The (201̄) face of ordered Hf₁.₅Zr₀.₅N (C2/m, #12) was studied in r2SCAN, where its work function Φ equals 3.5 eV.
Within PBEsol, the (01-18) surface of Zr5C3As2 (R-3m) is found to have a work function Φ of 3.4 eV.